First-principles data

[r2SCAN] zinc blende CdSe, Au dopant on a Cd site, 1/16 substitution: length of lattice vector a = 6.118 Å, average distance from the dopant site to its 4 nearest neighbors = 2.591 Å, relative change in volume per atom = -0.727 %
[r2SCAN] Ta2Mo3(0001) surface (R-3m, #166), 4.6 Å thick film: average nearest-neighbour interatomic distance = 2.521 Å, extent of the slab's atomic coordinates along the surface normal = 3.282 Å, shortest interatomic distance d_min = 2.467 Å